one Li atom on free-standing monolayer 1H-MoS2 with O in place of both S atoms of one column, at the transition state for passing through
functional: r2SCAN+rVV10
distance from the sheet's mid-plane: 0.00 Å
Bader charge on the Li atom: 0.81 e
minimum Li–O separation: 2.04 Å
minimum Li–Mo separation: 2.09 Å
minimum Li–S separation: 2.35 Å
E$_{def}$ of the sheet: 3.42 eV

aqueous cleavage of the Si-N bond of Si(OSi(OH)3)(OH)2-NHSiH3 (a cluster model of nitride with silica on it) by water, neat H₂O, associative path, 3 added explicit H₂O
functional: PBE0-D3(BJ)/SMD//B3LYP-D4
remark: this method missed its lab check; in ωB97M-V/SMD it lies below a neighboring minimum, so is no barrier from that side
Gibbs free energy change from the isolated reactants to the second transition state (involving 2 H transfers) at 25 °C: 55.9 kJ/mol

reaction Ir(PF$_3$)$_3$(g) + e⁻ → Ir(PF$_3$)$_2$⁺(g) + PF$_3$⁻(g) + e⁻
functional: r2SCAN-D4//ωB97X-D3(BJ)
remark: not checked against measurements
thermochemical onset at 0 K: 9.79 eV

monoclinic HfO2 (space group P21/c), S on O's site, on the 4e site with 3 Hf + 1 O neighbours at a mean 2.19 Å
functional: G₀W₀@r2SCAN + r2SCAN relaxation energies
remark: the host's gap may be too narrow; the carriers probably lie mostly on the host's atoms; not converged with the cell's size; not checked against measurements
(0/2+) thermodynamic transition level above the valence band edge: 2.09 eV

amorphous InGaZnO$_4$ quenched at 3 K/ps, Ga atom (with a share of the trapped electrons; neighbours O at 1.90, 1.94 and 1.97 Å; nearest metal In at 2.71 Å; 1.58 Å from the defect) at an O vacancy holding one H (charge -1; as H on metal; the missing O was bonded to 1 In and 2 Ga; nearest metals Ga at 1.6 Å, In at 1.6 Å, Ga at 2.2 Å, In at 3.1 Å and Ga at 3.6 Å)
functional: LAK on r2SCAN geometries
remark: such values missed their lab check; a learned potential made the glass; metals trap two of the electrons, and in HSE06 such forms are almost never as stable as charge +1
C_Q(⁷¹Ga): -24.1 MHz
electric field gradient asymmetry parameter: 0.06

polar Pca2₁ phase of HfO$_2$ with 3.12 cat.% Sr and compensating vacancies on 1.56% of O sites, (111) film, in-plane biaxial strain +3%, a single quasi-random Hf$_{31}$SrO$_{63}$ configuration
functional: LDA
remark: not checked against measurements
cell length a: 5.253 Å
lattice parameter b: 5.047 Å
c-axis length: 5.068 Å

gas-phase dissociation GeMe2(SiH3) → GeMe(SiH3) + CH3
functional: PBE0-D3(BJ)//ωB97X-D3(BJ)
remark: not checked against measurements
bond strength (BDE, 0 K): 2.31 eV

gas-phase dissociation Mo(PhEt)2⁺ → Mo(PhEt)⁺ + PhEt, PhEt: ethylbenzene
functional: ωB97M-V//ωB97X-D3(BJ)
remark: not checked against measurements
dissociation energy D_0: 4.17 eV